[r2SCAN meta-GGA] O vacancy capturing one H in amorphous In-Si-O (In:Si = 14:1), charge +1, with H bonded to In at 1.92 Å, In at 2.07 Å, and 2.61 Å from the nearest O (remark: a learned potential made the glass; this method's wavenumbers just missed their lab check): ω_max of H (harmonic) = 1355 cm-1, Bader charge of H = -0.48 e